Task: estimate the r2SCAN meta-GGA result for Al4ZnNi (I422).
Answer: a-axis lattice constant 6.037 Å, lattice constant c 4.769 Å, volumetric mass density 4.434 g/cm^3, mean nearest-neighbour distance 2.507 Å and minimum atomic pair distance r_min 2.385 Å